Hg<sub>2</sub>Zn<sub>3</sub>Se<sub>4</sub>Te (#160) by r2SCAN -> minimum optical phonon frequency ω<sub>min</sub> at the Γ point (imaginary modes negative) 12.00 cm⁻¹
AuPbAs (#156) by HSE06 -> minimum optical phonon frequency ω<sub>min</sub> at the Γ point (imaginary modes negative) 40.46 cm⁻¹